DFT (r2SCAN) predicts that an ordered alloy with P on 1 of 16 Ru sites in Ru [P6_3/mmc] (neutral Ru15P cell of symmetry Pm) (remark: good to about 1 Å³) has a volume change per P atom relative to the pure host of -0.7 Å3.